First-principles data

KTi4N5 (space group R-3m) by DFT (r2SCAN) → B_0 199 GPa